## diamond-cubic Ge, Fe_i center, at the measured lattice, charge +1, spin 3/2, about C3v symmetry, nucleus: Ge with 4 Ge at 2.43 to 2.49 Å and 1 Fe at 2.57 Å, 2.57 Å from the atom with the most spin
HSE06 results
remark: the isotropic part lacks core polarization
isotropic ⁷³Ge hyperfine constant: 0.97 MHz
uniaxial part (A∥ − A_iso)/2 of the Ge-73 hyperfine tensor: 0.43 MHz